B-Nb₂O₅ [C2/c, No. 15]; r2SCAN; mean interatomic distance between niobium and its 6 nearest neighbouring atoms 2.012 Å